Calculated properties

[revPBE+D3(BJ)] ordered Ga₀.₅Al₀.₅P (P3m1) (remark: doubtful: it includes the strain energy of another functional's geometry): ΔHf = -0.43 eV/atom
[TPSS] NbSiC₂ (P6₃mc), neutral C-site vacancy (4-fold site), 32-atom cell: density of electronic states g(E) within roughly 0.4 eV on either side of the Fermi level = 0.335 states/eV per atom
[GGA-PBE] PbCdTe₂ (R-3m), neutral Pb self-interstitial, 28-atom cell (remark: doubtful): density of electronic states g(E) within roughly 0.4 eV on either side of the Fermi level = 0.235 states/eV per atom
[GGA-PBEsol] HfNbAlC (P-3m1), Hf-site Ti, 1 in 8: lattice parameter a = 3.159 angstrom, c-axis length = 14.03 angstrom, avg. dopant–NN distance (3 neighbors) = 2.124 angstrom, lattice volume change on a per-atom basis = -1.047 %